Computed values

Crystal & Case & Functional & Remark & in-plane IR intensity per cell (x + y) [km/mol] \\
\hline
α-cristobalite SiO2(101) with 4.9 single silanols per nm² & band of the symmetric C-H stretch of CH3 bonded to Si (3 modes per cell) at the reacting site before the step O-SiMe3* + SiH(NMe2)3 → O-SiH(NMe2)2* + SiMe3(NMe2) (earlier: SiMe3(NMe2) binds at O-H and loses NMe2 as HNMe2), 1.6 nm² cell & PBEsol & not checked against measurements; rough, from few k-points & 6.8 \\